{"compound": "a single Fe adatom on Os(0001)", "method": "r2SCAN+rVV10", "minimum adatom–Os distance in the ground-state adsorption geometry [Å]": 2.45, "adatom height at the lowest-energy site, relative to the outermost atom of the clean surface [Å]": 1.85, "Bader charge at the most stable site [e]": 0.47, "abs(m_s) of the adatom from Hirshfeld partitioning, lowest-energy adsorption site [μB]": 3.33, "hcp versus fcc hollow energy difference, hcp minus fcc [eV]": -0.174}